DFT results

- an N dangling bond (backed by three Ga) with added F near the interface of SiO2 on the polar faces of Al0.25Ga0.75N, 1.1 Å into the Al0.25Ga0.75N from interface 2, the N face, (000-1), of Al0.25Ga0.75N against SiO2: HSE06 (remark: one site in one model; one charge is only metastable; a lower structure may be missing; the carrier is trapped on other atoms nearby; this method missed its lab check) ε(+2/+1) − E_VBM, Al0.25Ga0.75N -0.12 eV
- Ga at the Si site near the Si3N4-on-Al0.25Ga0.75N polar-face interfaces, 2.8 Å into the amorphous Si3N4 from interface 2, the N face, (000-1), of Al0.25Ga0.75N against Si3N4, at a site bonded to 4 N: r2SCAN (remark: one site in one model; a metastable level in HSE06; not converged with the cell's size; the same calculation in HSE06 missed its lab check) ε(0/-1) − E_VBM, Al0.25Ga0.75N 1.08 eV
- nitrogen vacancy near the interface of (0001)-oriented Al0.25Ga0.75N with Al2O3, 1.5 Å from the Al2O3/Ga-face Al0.25Ga0.75N(0001) interface (interface 1), on the Al0.25Ga0.75N side: TASK (remark: one site in one model; the defect moves or rebonds away from this site; includes a wider rearrangement of the stack; an unsure charge correction; the same calculation in HSE06 missed its lab check) ε(+3/+1) − E_VBM, Al0.25Ga0.75N 1.93 eV